Computed values

1. rhombohedral BaCdBiBr (space group #166): DFT-PBEsol calculated bandgap energy 0.00 eV